First-principles data

PBE gives BaPt (Pm-3m, #221) a density of 9.68 g/cm³, an energy above competing phases of 117 meV/atom, a cohesive energy of 4.39 eV/atom and a states at Fermi level of 0.02 per eV per atom.

r²SCAN gives Li8(O2)(PO4)2 (C2/m) a density of 2.32 g/cm³, an energy above competing phases of 47 meV/atom and a cohesive energy of 4.72 eV/atom.

r²SCAN predicts that LaGa2 (P6/mmm, #191) has a density of 6.44 g/cm³, an energy above competing phases of -73 meV/atom, a cohesive energy of 4.02 eV/atom and a states at Fermi level of 0.45 per eV per atom.

r²SCAN+rVV10 gives MoRe2Se4 (P-1, #2) a density of 8.81 g/cm³, an energy above competing phases of -35 meV/atom and a cohesive energy of 5.24 eV/atom.

r²SCAN gives TbTh2Al6 (P6/mmm, #191) a density of 6.46 g/cm³, an energy above competing phases of 35 meV/atom and a states at Fermi level of 0.44 per eV per atom.

r²SCAN+rVV10 gives KCl3 (Pbca) a density of 2.18 g/cm³, an energy above competing phases of 14 meV/atom and a cohesive energy of 2.48 eV/atom.

r²SCAN gives LiInF4 (Pbcn, #60) a density of 4.75 g/cm³, an energy above competing phases of -23 meV/atom and a cohesive energy of 4.20 eV/atom.

r²SCAN+rVV10 gives NaYCl4 (P3, #143) a density of 3.23 g/cm³, an energy above competing phases of 20 meV/atom and a cohesive energy of 4.29 eV/atom.